[r2SCAN] orthorhombic CrMnP2 (Pmn2_1): calculated band gap = 0.00 eV
[r2SCAN] orthorhombic SrYAgS3 (Pnma): electron density-of-states effective mass = 0.85 m_0, effective conduction band density of states (300 K) = 2e+19 cm⁻³, E_CB2 − E_CB1 = 0.16 eV, m_h = 1.1 m_0, m*_DOS,h = 1.4 m_0, effective density of states at the valence band edge at room temperature = 4.3e+19 cm⁻³
[r²SCAN+rVV10] monoclinic La6Sb5S (C2/m): C44 = 50.4 GPa, C55 = 50.8 GPa, C66 = 36.2 GPa, C15 = -19.9 GPa, C25 = 19.8 GPa, C35 = 0.2 GPa
[r2SCAN] trigonal BaSrAu2Ga2 (P-3m1): interband part of Im ε(ω) at a photon energy of 3 eV = 2.3, interband part of Im ε(ω) at a photon energy of 5 eV = 6.0
[r²SCAN+rVV10] hexagonal GdYH2I4 (P-6m2): abs(m_spin) on Gd (SOC) = 6.86 Bohr magnetons
[r²SCAN+U] tetragonal KBa2CoO4 (I4/mmm): energy above the ground-state hull = 29 meV/atom, mass density = 5.34 g/cm³
[r2SCAN] MgZn (Cmcm): volume per atom = 17.7 Å³/atom
[r2SCAN] cubic MoMnIrSi (F-43m): 4d orbital population per Mo atom (occupied states) = 5.6, Mo 4d-band center vs. E_F (occupied states) = -2.71 eV, 3d orbital population per Mn atom (occupied states) = 5.6, Mn 3d-band center vs. E_F (occupied states) = -2.80 eV, 5d orbital population per Ir atom (occupied states) = 8.0, Ir 5d-band center vs. E_F (occupied states) = -3.75 eV
[r2SCAN] cubic Ti2PtAl (F-43m): percentage of solar radiation absorbed by an opaque slab = 48 %, visible light transmittance of a 10 nm film = 14 %, mean imaginary dielectric constant ε₂ due to interband transitions at wavelengths of 800 to 2500 nm = 16
[r²SCAN+U] rhombohedral Ce7TcBr12 (R-3): volume per atom = 36.9 Å³/atom
[r2SCAN] Li3LuP2 (P-3m1): volume per atom = 15.4 Å³/atom
[r2SCAN] tetragonal Sc3IrPd2 (P4/mmm): interband part of Im ε(ω) at a photon energy of 3 eV = 5.2, interband part of Im ε(ω) at a photon energy of 5 eV = 15
[r2SCAN] tetragonal Sr2Rh3PdAs4 (P-4m2): V_zz(Sr) = -0.37 ×10²¹ V/m², η of the EFG at Sr = 0.69, magnitude of C_Q(Sr) = 2.75 MHz, highest ν_NQR(Sr) = 0.439 MHz
[r2SCAN] monoclinic NaAgAs2O6 (C2/c): V_zz(As) = -18.6 ×10²¹ V/m², η of the EFG at As = 0.41, magnitude of C_Q(As) = 140 MHz, highest ν_NQR(As) = 71.8 MHz
[r2SCAN] tetragonal Hf4RhAu (P4/mmm): 5d orbital population per Hf atom (occupied states) = 3.0, Hf 5d-band center vs. E_F (occupied states) = -1.89 eV, 4d orbital population per Rh atom (occupied states) = 8.3, Rh 4d-band center vs. E_F (occupied states) = -3.17 eV, 5d orbital population per Au atom (occupied states) = 9.5, Au 5d-band center vs. E_F (occupied states) = -5.31 eV
[r²SCAN+rVV10] monoclinic PuO2(IO3)2 (P2_1/c): formation energy = -1.23 eV atom⁻¹
[r2SCAN] cubic Ra2BiScO6 (Fm-3m): V_zz(Ra) = 0.00 ×10²¹ V/m², V_zz(Bi) = 0.00 ×10²¹ V/m², V_zz(Sc) = 0.00 ×10²¹ V/m², V_zz(O) = 9.86 ×10²¹ V/m², η of the EFG at O = 0.00, magnitude of C_Q(O) = 6.10 MHz
[r2SCAN] tetragonal MgTiNi2Bi2 (I-42d): C11 = 177 GPa, C12 = 62.3 GPa, C13 = 59.6 GPa, C33 = 180 GPa, C44 = 55.5 GPa, C66 = 52.5 GPa
[r2SCAN] monoclinic lutetium tungstate (C2/c): valence-band separation E_v1 − E_v2 = 0.00 eV
[r²SCAN+rVV10 shifted to the HSE06 gap] P4O6S4 (I-4c2): direct absorption onset at α = 1 μm⁻¹ = 5.29 eV, calculated excess of the optical onset over the energy gap = 0.10 eV, direct absorption onset at α = 10 μm⁻¹ = 5.64 eV, direct contribution to the absorption coefficient at 589 nm = 0.00 per μm, ideal solar cell efficiency for a 0.5 μm thick absorber with direct absorption only = 0.0 %
[r²SCAN+U+rVV10] monoclinic CdMnBr4 (P2/m): magnetization M = 0.00 μ_B/atom
[r²SCAN+rVV10] monoclinic In6Te7 (P2_1/m): In 5s projected DOS at the Fermi level (states/eV per In atom) = 0.023, In 5p projected DOS at the Fermi level (states/eV per In atom) = 0.009, Te 5s projected DOS at the Fermi level (states/eV per Te atom) = 0.002, Te 5p projected DOS at the Fermi level (states/eV per Te atom) = 0.040
[r2SCAN] Sc4As3Te (P63/mmc): reflectivity for light of wavelength 450 nm = 42 %, reflectivity for light of wavelength 550 nm = 38 %, reflectivity for light of wavelength 633 nm = 35 %, reflectivity for light of wavelength 650 nm = 35 %
[r2SCAN] orthorhombic LiAgS (Cmme): mean net atomic charge of Li from Bader analysis = 0.89 e, mean net atomic charge of Ag from Bader analysis = 0.30 e, mean net atomic charge of S from Bader analysis = -1.19 e